DFT results

When SnMoS4 in P-6m2 is calculated with r2SCAN+D3(BJ), the cell length a is 3.375 Å and the unit-cell parameter c is 12.19 Å.
We ran LDA on a freestanding sheet of orthorhombic NiGaS$_{2}$Br$_{2}$ in Pmm2, #25 (1-layer slab) (remark: doubtful) and found that its WF is 5.96 eV.
We ran LDA on W substituting for Mo in hexagonal TaMoS$_{4}$ in P$\bar{6}$m2, #187 (doped at 1 in 4, biaxially strained by +1% in the (0001) plane) and found that its density of electronic states g(E) within roughly 0.4 eV on either side of the Fermi level is 0.340 states/eV per atom.
We ran r2SCAN+rVV10 on rhombohedral GeIn$_{2}$Te$_{4}$ in R$\bar{3}$m, #166 and found that its cell length a is 4.245 Å, its unit-cell parameter c is 40.58 Å, its density is 6.393 g/cm3, its mean NN distance is 2.906 Å and its average layer spacing d$_{avg}$ is 13.53 Å.
We ran PBEsol on the (0001) hexagonal LaCl$_{3}$ surface in P6$_{3}$/m, #176 (10.8 Å thick film) and found that its mean NN distance is 2.817 Å, its vertical distance between the film's topmost and bottommost nuclei is 8.957 Å and its shortest nearest-neighbor distance is 2.731 Å.
When Co in Fm-3m is calculated with LDA, the net magnetic moment μ is 1.57 μB/atom. In experiments on it, the saturation moment per atom is 1.7 μB (close-packed cubic).
We ran PBE on cubic SrTiO$_{3}$ and found that its cell length a is 3.941 Å, its density is 4.977 g/cm3, its mean NN distance is 2.134 Å and its Ti–neighbour distance averaged over the 6 closest atoms is 1.971 Å. Experiment gives it a = 3.905 Å (perovskite, 298 K) and a density of 5.13 g/cm³ (synthetic).
We ran PBEsol on trigonal La$_{2}$YLuO$_{6}$ in P3m1, #156 and found that its calculated largest gap near E$_{F}$ is 3.992 eV and its calculated gap between the highest occupied and lowest unoccupied levels is 3.992 eV.